DFT results

Within r2SCAN, Ni<sub>2</sub>MgP<sub>2</sub> (space group I4/mmm, tetragonal) is found to have a ΔH<sub>f</sub> of -0.59 eV/atom.

Pt<sub>3</sub>CaB<sub>2</sub> (space group P6/mmm, hexagonal) was studied in r2SCAN, where its ΔH<sub>f</sub> equals -0.60 eV/atom.

AcGe3 (space group P63/mmc) was studied in r2SCAN, where its ΔH<sub>f</sub> equals -0.45 eV/atom.

Within r²SCAN+rVV10, Rb<sub>2</sub>GeS<sub>2</sub> (space group P2<sub>1</sub>/m, monoclinic) is found to have a ΔH<sub>f</sub> of -1.08 eV/atom.